Calculated properties

Task: estimate the PET-OMat-S (machine-learned potential) result for a zinc atom occupying an arsenic lattice site (ZnAs) in orthorhombic Pt5NiAs [#47] (sublattice concentration 1/4).
Answer: substitution energy 0.24 eV

Task: estimate the PET-OMAD-S (machine-learned potential) result for an antimony atom occupying a tellurium lattice site (SbTe) in tetragonal Ag5PO4Te [#129] (sublattice concentration 1/4).
Answer: substitution energy 0.33 eV